DFT results

formula, system, method, remark, result
reaction SiCH3* + H* → CH4* + Si* on Si-terminated tetragonal MoSi2(112) precovered with 14.5 O per nm², surface cell area 1.24 nm², harmonic transition-state theory on r2SCAN+rVV10//rev-vdW-DF2, "the same calculation in rev-vdW-DF2 missed its lab check on clean surfaces' barriers; the surface itself rearranges; the layer rearranges into a higher form than its reference, and a lower one may exist; the layer has a lower arrangement that the search missed; may include a further rebuilding of the surface; a lower minimum lies just before the saddle", "log10 k_fwd (s⁻¹ per site, unit coverages) at 200 °C -4.2; log10 k_fwd (s⁻¹ per site, unit coverages) at 300 °C -1.1; log10 k_fwd (s⁻¹ per site, unit coverages) at 400 °C 1.1"
HCl on GaN(0001) terminated by a 3:1 mix of NH2 and NH3 on the top Ga atoms, "coverage 0.95 × 10¹⁴ cm⁻², molecular state", r2SCAN+rVV10, "not checked against measurements; the slab has an unscreened polarization field; at best metastable, as a reacted form is lower in r2SCAN+rVV10", adsorbate binding energy Eb (more negative = stronger binding) -0.16 eV
"near-interface V_O, a-Al2O3 on bixbyite In2O3(001)", "1.9 Å from interface 1 in a-Al2O3, coordinated by 3 Al", HSE06, one site in one model; one charge is only metastable; includes a wider rearrangement of the stack; not converged with the cell's size; a lower structure may be missing; this method missed its lab check, (+2/0) charge-transition level measured from the valence-band top of bixbyite In2O3 4.36 eV; transition level below conduction band of bixbyite In2O3 (+2/0) -1.76 eV; (+2/0) charge transition level above the VBM of amorphous Al2O3 4.46 eV; (+2/0) charge transition level below the CBM of amorphous Al2O3 0.98 eV
amorphous Si2N2O network, "reaction Si-N + HBr → Si-Br + H-N of one molecule with one Si-N bond, for one 1.72 Å bond between the attacked Si (bound to 1 O, 3 N) and the leaving N (bound to 3 Si, at 87° and 122° to the bond), selected for a low-energy transition state", PBE0-D3(BJ) on r2SCAN+rVV10 geometries, not checked against measurements; a learned potential made the glass, pre-reaction complex (PRC) formation energy from the free gas molecule and the empty glass host 0.23 eV